Simulation summary

Si: silicon with 1 B, 1 P and 1 H added, and 1 Si removed, in charge state +1, structure 32f11f
functional: r2SCAN
E − E_initial: -1.42 eV